* C15 YFe₂ (Fd-3m): r2SCAN0 spin moment of Y 0.79 μB, spin moment of Fe 3.12 μB; vs lab value: ordered moment 1.77 μB (MgCu2 type, for Fe)